First-principles data

crystal  case  theory  remark  result
the reaction Ru(tmm)(CO)3* → Ru(CO)3* + tmm* on Ru(0001) precovered with 10.1 O per nm²  1.59 nm² cell, tmm: trimethylenemethane  optB88-vdW//rev-vdW-DF2  the same calculation in rev-vdW-DF2 missed its lab check on clean surfaces' barriers; the barrier may be far too high, as the path may not begin at the reactant's lowest pose; DFT didn't follow the whole path  E<sub>a</sub> from the adsorbed reactant 1.66 eV; TS energy vs. gas-phase reactant 0.22 eV
surface reaction cyclo[CH(O)CHCH<sub>2</sub>CH<sub>2</sub>CHCH](ads) → chd(ads) + O(ads) on Rh(211)  chd: 1,3-cyclohexadiene  r²SCAN+rVV10//rev-vdW-DF2  the same calculation in rev-vdW-DF2 missed its lab check; the slab's lower magnetic state isn't used  E<sub>a</sub> from the adsorbed reactant 0.41 eV
the reaction CHCCHCHCHC* → CCHCHCHC* + CH* on Ir(111)  -  RPBE//rev-vdW-DF2  -  E<sub>a</sub> from the adsorbed reactant 0.73 eV
Ni(CO)<sub>3</sub>(a) → Ni(CO)<sub>2</sub>(a) + CO(a), NiSi(111), Ni/Si termination  -  r²SCAN+rVV10//rev-vdW-DF2  the same calculation in rev-vdW-DF2 missed its lab check  E<sub>a</sub> from the adsorbed reactant 0.00 eV
the reaction CHC(C)O* → CC(C)O* + H* on Mo(321)  -  r²SCAN+rVV10//rev-vdW-DF2  the same calculation in rev-vdW-DF2 missed its lab check  E<sub>a</sub> from the adsorbed reactant 0.97 eV
cyclo[CCCHCHCH]* to CCHCHCHC* over Al-terminated Al<sub>3</sub>Ti(110)  -  rev-vdW-DF2  this method missed its lab check  E<sub>a</sub> from the adsorbed reactant 0.56 eV
the reaction CH3NH* → CH2NH* + H* on Si-terminated C49-TiSi2(021) (axes a < c < b)  -  optB88-vdW//rev-vdW-DF2  the same calculation in rev-vdW-DF2 missed its lab check  E<sub>a</sub> from the adsorbed reactant 1.54 eV
CH<sub>2</sub>C(CH<sub>2</sub>)NC(CH<sub>3</sub>)NC(CH<sub>2</sub>)CH<sub>2</sub>* -> CH<sub>2</sub>C(CH)NC(CH<sub>3</sub>)NC(CH<sub>2</sub>)CH<sub>2</sub>* + H* on δ-Ni<sub>2</sub>Si(100) with Ni termination, in the b < a < c setting  -  r²SCAN+rVV10//rev-vdW-DF2  the same calculation in rev-vdW-DF2 missed its lab check  E<sub>a</sub> from the adsorbed reactant 0.81 eV
*C<sub>2</sub>H<sub>6</sub> → *C<sub>2</sub>H<sub>5</sub> + *H on NiSi<sub>2</sub>(111) (Si-terminated)  -  optB88-vdW//rev-vdW-DF2  the same calculation in rev-vdW-DF2 missed its lab check  E<sub>a</sub> from the adsorbed reactant 1.61 eV; TS energy vs. gas-phase reactant 1.35 eV
reaction Ti(cyclo[CCHCHCHCH])(Cp)* → Ti(Cp)* + cyclo[CCHCHCHCH]* on Si-terminated TiSi(210) (axes b < c < a)  -  rev-vdW-DF2  this method missed its lab check  E<sub>a</sub> from the adsorbed reactant 0.40 eV
the reaction SiH3N(C(CH3)(NCH3))(CH3)* → Me-amd* + SiH3* on Ru/Si-terminated CsCl-type RuSi(110)  Me-amd: N,N'-dimethylacetamidinate  rev-vdW-DF2  this method missed its lab check; it probably has a faster way to split  E<sub>a</sub> from the adsorbed reactant 0.68 eV; TS energy vs. gas-phase reactant -1.61 eV
reaction cyclo[CH(Si)CHCHCHCH]* → (Cp)* + Si* on Co/Si-terminated CoSi(100)  -  rev-vdW-DF2  this method missed its lab check  E<sub>a</sub> from the adsorbed reactant 0.34 eV
reaction Ti(CH3)2(Cp)* → Ti(CH3)(Cp)* + CH3* on N/Ti-terminated TiN(100)  -  rev-vdW-DF2  this method missed its lab check  E<sub>a</sub> from the adsorbed reactant 1.17 eV
*SiI<sub>3</sub> → *SiI<sub>2</sub> + *I on TaSi<sub>2</sub>(10-12) (Si-terminated)  -  optB88-vdW//rev-vdW-DF2  the same calculation in rev-vdW-DF2 missed its lab check  E<sub>a</sub> from the adsorbed reactant 0.07 eV
the reaction cyclo[CH(SiH)CHCHCHCH]* → cyclo[CH(Si)CHCHCHCH]* + H* on Si-terminated Mo3Si(110)  -  r²SCAN+rVV10//rev-vdW-DF2  the same calculation in rev-vdW-DF2 missed its lab check; the top lies below the separated reactants or products  E<sub>a</sub> from the adsorbed reactant 0.18 eV
elementary step CHCOH* + * → COH* + CH* on Ni(111)  -  r²SCAN+rVV10//rev-vdW-DF2  the same calculation in rev-vdW-DF2 missed its lab check  E<sub>a</sub> from the adsorbed reactant 1.05 eV; TS energy vs. gas-phase reactant -2.40 eV